Computed values

| Compound | Symmetry | Case | Functional | Result |
|---|---|---|---|---|
| chromium germanide Cr3Ge | Cmmm | - | GGA-PBE | density of states within about 0.2 eV of the Fermi level 0.911 states/eV per atom; mean Fermi velocity 3.048 10⁵ m/s; energy relative to the Pm-3m structure 51.15 meV/atom |
| OsRuB4 | Pmm2 | -2% biaxial strain in the (001) plane | rev-vdW-DF2 | density of states within about 0.2 eV of the Fermi level 0.213 states/eV per atom |